| compound | symmetry | case | functional | remark | result |
|---|---|---|---|---|---|
| ThSi2-type yttrium disilicide | No. 141 | +3% biaxial strain in the (110) plane, other dimensions held | r²SCAN | - | lowest zone-center optical phonon frequency (negative if imaginary) 91.33 cm⁻¹ |
| tetragonal NaMg2AlS4 | No. 121 | -2.4% biaxial strain in the (100) plane | r²SCAN | - | lowest zone-center optical phonon frequency (negative if imaginary) 113.6 cm⁻¹; ⟨ε∞⟩ 3.772; static refractive index n(0) averaged over directions 1.942 |
| tetragonal Li2CdSnS4 | No. 121 | +3% biaxial strain in the (001) plane, other dimensions held | GGA-PBEsol | - | lowest zone-center optical phonon frequency (negative if imaginary) 71.25 cm⁻¹; ⟨ε∞⟩ 5.258; static refractive index n(0) averaged over directions 2.293; ne − no -0.127 |
| Au3Ag2 | C2/m | at 2 GPa | GGA-PBEsol | - | lowest zone-center optical phonon frequency (negative if imaginary) 67.12 cm⁻¹ |
| In2ZnSnN4 | Pm | - | r²SCAN | - | lowest zone-center optical phonon frequency (negative if imaginary) 83.37 cm⁻¹ |
| orthorhombic Ge7Si3 | No. 44 | - | r²SCAN | - | lowest zone-center optical phonon frequency (negative if imaginary) 70.27 cm⁻¹ |
| W2TaAl3 | Cmmm | - | HSE | - | lowest zone-center optical phonon frequency (negative if imaginary) 81.55 cm⁻¹ |
| CdI2-type tin(IV) selenide | - | - | optB88-vdW | - | lowest zone-center optical phonon frequency (negative if imaginary) 116.6 cm⁻¹ |
| LaYPdZn | Amm2 | - | MACE-MPA-0 (machine-learned potential) | - | lowest zone-center optical phonon frequency (negative if imaginary) 72.87 cm⁻¹ |
| orthorhombic VRu2 | No. 71 | +0.8% biaxial strain in the (100) plane | GGA-PBEsol | - | lowest zone-center optical phonon frequency (negative if imaginary) 84.52 cm⁻¹ |
| tetragonal AgCu2PSe4 | No. 121 | - | r²SCAN | - | lowest zone-center optical phonon frequency (negative if imaginary) 20.60 cm⁻¹ |
| tetragonal Pt2CuAl | No. 139 | - | r²SCAN | - | lowest zone-center optical phonon frequency (negative if imaginary) 95.45 cm⁻¹ |
| Ba3MgO | Pm-3m | - | DFT-LDA | - | lowest zone-center optical phonon frequency (negative if imaginary) 43.33 cm⁻¹ |
| trigonal YAgTe2 | No. 164 | - | r²SCAN | - | lowest zone-center optical phonon frequency (negative if imaginary) 45.12 cm⁻¹; ⟨ε∞⟩ 10.95; static refractive index n(0) averaged over directions 3.309 |
| wolframite-type zinc molybdenum oxide | - | +3% uniaxial strain along [001] | DFT-LDA | - | lowest zone-center optical phonon frequency (negative if imaginary) 100.5 cm⁻¹ |
| monoclinic YSc2In2N5 | No. 8 | +1.5% biaxial strain in the (001) plane | GGA-PBEsol | - | lowest zone-center optical phonon frequency (negative if imaginary) 107.8 cm⁻¹; ⟨ε∞⟩ 9.666; static refractive index n(0) averaged over directions 3.109 |
| chalcopyrite zinc germanium diarsenide | - | at 2 GPa | r²SCAN | - | lowest zone-center optical phonon frequency (negative if imaginary) 72.28 cm⁻¹ |
| rhombohedral Sr2AgSb | No. 166 | - | r²SCAN | - | lowest zone-center optical phonon frequency (negative if imaginary) 61.40 cm⁻¹ |
| SnSi2 | I41/amd | -2.25% biaxial strain in the (001) plane | GGA-PBEsol | - | lowest zone-center optical phonon frequency (negative if imaginary) 62.90 cm⁻¹; average κL at 300 K 36.30 W/m·K; κL perpendicular to c at 300 K 40.37 W/m·K; lattice thermal conductivity κL along c at 300 K 28.16 W/m·K; mean κ_lat of the monoisotopic crystal at T = 300 K 40.31 W/m·K |
| Hf2TiZr6Ag3 | Cmmm | -1.5% biaxial strain in the (001) plane | r²SCAN | - | lowest zone-center optical phonon frequency (negative if imaginary) 84.66 cm⁻¹ |
| tetragonal BaHfN2 | No. 129 | - | r²SCAN | - | lowest zone-center optical phonon frequency (negative if imaginary) 70.89 cm⁻¹; ⟨ε∞⟩ 6.489; static refractive index n(0) averaged over directions 2.547 |
| BeHgZnS3 | Imm2 | -0.75% biaxial strain in the (100) plane | r²SCAN | - | lowest zone-center optical phonon frequency (negative if imaginary) 33.06 cm⁻¹; ⟨ε∞⟩ 6.247; static refractive index n(0) averaged over directions 2.499 |
| monoclinic MgZnPbSnS4 | No. 10 | +2.4% uniaxial strain along [010] | r²SCAN | - | lowest zone-center optical phonon frequency (negative if imaginary) -52.39 cm⁻¹ |
| trigonal Zn2SeCl2 | No. 164 | on the lattice of Zn2SCl2 | DFT-LDA | - | lowest zone-center optical phonon frequency (negative if imaginary) 86.55 cm⁻¹ |
| orthorhombic HfTi2Fe | No. 71 | - | HSE | - | lowest zone-center optical phonon frequency (negative if imaginary) 96.81 cm⁻¹ |
| tetragonal BaPdGeSi2 | No. 107 | - | PET-OMAD-S (machine-learned potential) | - | lowest zone-center optical phonon frequency (negative if imaginary) 107.2 cm⁻¹ |
| tetragonal NaLaVO4 | No. 129 | - | SevenNet-0 (machine-learned potential) | not the ground state | lowest zone-center optical phonon frequency (negative if imaginary) 60.27 cm⁻¹ |
| monoclinic Zn2Sn2AsBiSb2 | No. 5 | - | PET-MAD-S 1.6 (machine-learned potential) | - | lowest zone-center optical phonon frequency (negative if imaginary) 53.50 cm⁻¹ |
| Co2NiAl | P4/mmm | - | EAM (force field) | doubtful: it relaxed to a cell whose proportions differ from the given one's by over 8% | lowest zone-center optical phonon frequency (negative if imaginary) 177.5 cm⁻¹ |
| rhombohedral IrNiSn4 | No. 166 | - | HSE12s | - | lowest zone-center optical phonon frequency (negative if imaginary) 66.14 cm⁻¹ |
| MgTe | R3m | - | r²SCAN | - | lowest zone-center optical phonon frequency (negative if imaginary) 32.45 cm⁻¹; ⟨ε∞⟩ 4.955; static refractive index n(0) averaged over directions 2.226; ne − no 0.011 |
| rhombohedral Ga3AlPAs3 | No. 160 | +2.4% biaxial strain in the (11-20) plane, other dimensions held | HSE | - | lowest zone-center optical phonon frequency (negative if imaginary) 54.97 cm⁻¹ |